First-principles data

* SiH2(NMe2)2 adsorbed on bare CoSi2(111), ending in a Si-Co-Si trilayer, coverage 0.91 per nm², intact: rev-vdW-DF2 (remark: partly dissociated, with a bond stretched by over 18%) shortest Si(adsorbate)-Co(surface) bond length 2.37 angstrom